{"formula": "hexagonal lanthana", "case": "complex formed by S replacing O and an O-site vacancy (SO–VO), at the global minimum of its migration energy profile", "xc": "DFT-PBEsol", "remark": "not checked against measurements", "relaxation volume of the defect with charge +2, electron chemical potential at the VBM [Å^3]": 21.0, "defect relaxation volume in charge state +2 at EF = E_CBM [Å^3]": 21.7}